Calculated properties

| Crystal | Symmetry | Functional | Result |
|---|---|---|---|
| Hf3AlC(0 1 1) surface | Cmcm, orthorhombic | DFT (r2SCAN) | surface energy 2.10 J/m2 |
| RhGe on InAlAs2(110) | - | DFT (r2SCAN) | interface energy 0.893 J/m² |